DFT results

The (F_O–N_O) defect complex in zincite (zinc oxide) (charge state 0, Cs symmetry) was studied in DFT-r2SCAN, where its average N–Zn bond length (4 bonds of the defect N, 72-site supercell, single k-point) equals 1.907 angstrom, its average F–Zn bond length (3 bonds of the defect F, 72-site supercell, single k-point) equals 2.131 angstrom and its total spin magnetic moment equals 0 μB.